{"compound": "RbHg2ZnF8", "space_group": "P-1", "method": "r2SCAN meta-GGA", "DOS(EF) (with SOC) [per eV per atom]": 0.26}
{"compound": "CaCoIr2Ga4", "space_group": "R-3m", "method": "r2SCAN meta-GGA", "DOS(EF) (with SOC) [per eV per atom]": 0.34}
{"compound": "La6Ir3Au2", "space_group": "C2/m", "method": "r2SCAN meta-GGA", "DOS(EF) (with SOC) [per eV per atom]": 0.54}
{"compound": "Ba2CaAu3Bi4", "space_group": "P-4m2", "method": "r²SCAN+rVV10", "DOS(EF) (with SOC) [per eV per atom]": 0.17}
{"compound": "La2AuZn16", "space_group": "R3m", "method": "r2SCAN meta-GGA", "DOS(EF) (with SOC) [per eV per atom]": 0.27}
{"compound": "Hf4Sn2CN", "space_group": "P-3m1", "method": "r2SCAN meta-GGA", "DOS(EF) (with SOC) [per eV per atom]": 0.32}
{"compound": "Ta3Mn8Zn", "space_group": "P3m1", "method": "r2SCAN meta-GGA", "DOS(EF) (with SOC) [per eV per atom]": 0.67, "spin-orbit-corrected cohesive energy E_coh [eV/atom]": 4.17}
{"compound": "BaIn2Sn2", "space_group": "I4/mmm", "method": "r2SCAN meta-GGA", "DOS(EF) (with SOC) [per eV per atom]": 0.32}
{"compound": "La5Pd5Pt2", "space_group": "C2/m", "method": "r2SCAN meta-GGA", "DOS(EF) (with SOC) [per eV per atom]": 0.63}
{"compound": "FeNi4Pt4", "space_group": "I4/mmm", "method": "r2SCAN meta-GGA", "DOS(EF) (with SOC) [per eV per atom]": 0.72, "spin-orbit-corrected cohesive energy E_coh [eV/atom]": 4.95}
{"compound": "Fe5Pt6Cu", "space_group": "Cmmm", "method": "r2SCAN meta-GGA", "DOS(EF) (with SOC) [per eV per atom]": 0.47, "spin-orbit-corrected cohesive energy E_coh [eV/atom]": 5.12}
{"compound": "TlCuPuSeS2", "space_group": "P21/m", "method": "r²SCAN+rVV10", "DOS(EF) (with SOC) [per eV per atom]": 0.46}
{"compound": "YRhIr2B2", "space_group": "Cmmm", "method": "r2SCAN meta-GGA", "DOS(EF) (with SOC) [per eV per atom]": 0.32, "spin-orbit-corrected cohesive energy E_coh [eV/atom]": 6.51}
{"compound": "Y2PtZn", "space_group": "Amm2", "method": "r2SCAN meta-GGA", "DOS(EF) (with SOC) [per eV per atom]": 0.76, "spin-orbit-corrected cohesive energy E_coh [eV/atom]": 4.56}
{"compound": "CaAu6Ga", "space_group": "P4/mmm", "method": "r2SCAN meta-GGA", "DOS(EF) (with SOC) [per eV per atom]": 0.33}
{"compound": "PdInTe", "space_group": "F-43m", "method": "r2SCAN meta-GGA", "DOS(EF) (with SOC) [per eV per atom]": 0.49}
{"compound": "Pd13Sn2", "space_group": "P-1", "method": "r2SCAN meta-GGA", "DOS(EF) (with SOC) [per eV per atom]": 0.74}
{"compound": "La3PtZn3", "space_group": "Imm2", "method": "r2SCAN meta-GGA", "DOS(EF) (with SOC) [per eV per atom]": 0.86, "spin-orbit-corrected cohesive energy E_coh [eV/atom]": 3.60}
{"compound": "RaCr5Se8", "space_group": "C2/m", "method": "r2SCAN meta-GGA", "DOS(EF) (with SOC) [per eV per atom]": 0.33}
{"compound": "Sr2CuAu3Al4", "space_group": "P-4m2", "method": "r2SCAN meta-GGA", "DOS(EF) (with SOC) [per eV per atom]": 0.47}
{"compound": "TlCu2ZrF8", "space_group": "C2/m", "method": "r2SCAN meta-GGA", "DOS(EF) (with SOC) [per eV per atom]": 0.37}
{"compound": "ScIrGa4", "space_group": "Cmcm", "method": "r2SCAN meta-GGA", "DOS(EF) (with SOC) [per eV per atom]": 0.31}
{"compound": "LaScIr2Al", "space_group": "I-4m2", "method": "r2SCAN meta-GGA", "DOS(EF) (with SOC) [per eV per atom]": 0.61, "spin-orbit-corrected cohesive energy E_coh [eV/atom]": 5.77}
{"compound": "Sc2TlP", "space_group": "R-3m", "method": "r2SCAN meta-GGA", "DOS(EF) (with SOC) [per eV per atom]": 0.56}
{"compound": "Gd2Pd3PtSn2", "space_group": "P3m1", "method": "r2SCAN meta-GGA", "DOS(EF) (with SOC) [per eV per atom]": 0.48}
{"compound": "Ti6PtSn", "space_group": "Pm-3", "method": "r2SCAN meta-GGA", "DOS(EF) (with SOC) [per eV per atom]": 1.01}
{"compound": "EuPdPt", "space_group": "Imma", "method": "r2SCAN meta-GGA", "DOS(EF) (with SOC) [per eV per atom]": 1.20}
{"compound": "Sc3Ir4P4", "space_group": "Immm", "method": "r2SCAN meta-GGA", "DOS(EF) (with SOC) [per eV per atom]": 0.35, "spin-orbit-corrected cohesive energy E_coh [eV/atom]": 5.75}
{"compound": "Sc4Hf2C3S3", "space_group": "C2/c", "method": "r2SCAN meta-GGA", "DOS(EF) (with SOC) [per eV per atom]": 0.28, "spin-orbit-corrected cohesive energy E_coh [eV/atom]": 6.53}
{"compound": "Mg2In8Sn", "space_group": "P4/mmm", "method": "r2SCAN meta-GGA", "DOS(EF) (with SOC) [per eV per atom]": 0.42}
{"compound": "TiPd4Au5", "space_group": "P-1", "method": "r2SCAN meta-GGA", "DOS(EF) (with SOC) [per eV per atom]": 0.49}
{"compound": "Pd2AuIn", "space_group": "Pmma", "method": "r2SCAN meta-GGA", "DOS(EF) (with SOC) [per eV per atom]": 0.25}